DFT results

compound  case  functional  remark  result
Ge dangling bond back-bonded to three Ge atoms near the SiO₂/Ge(001) interface  1.1 Å into the Ge from interface 2, total charge 0, reaction: Ge• + H2O → Ge-OH + H  HSE06 + transition-state theory with a kT/h prefactor  one path at one site in one model; the released atom ends up bonded, not free; a higher saddle may be missing; not checked against measurements  order of magnitude, log10(k/s⁻¹), of the forward rate with zero-point vibrational energy correction at 125 °C -8.8; order of magnitude, log10(k/s⁻¹), of the forward rate with zero-point vibrational energy correction at 400 °C 0.3; log10 of the ZPE-corrected reverse rate constant in s⁻¹ at 125 °C 5.0; log10 of the ZPE-corrected reverse rate constant in s⁻¹ at 400 °C 8.5
amorphous gallium-zinc oxide (1:5 Ga:Zn)  O atom (bonded to 4 Zn; 3.83 Å from the defect) at an O vacancy holding two H (charge +2; as one H on metal and a hydroxyl; the missing O was bonded to 1 Ga and 3 Zn; nearest metals Ga at 1.8 Å, Zn at 1.9 Å, Zn at 2.5 Å, Ga at 3.2 Å and Zn at 3.2 Å)  r2SCAN  such values missed their lab check; a learned potential made the glass  ¹⁷O quadrupolar coupling constant C_Q 1.85 MHz; EFG asymmetry parameter η 0.58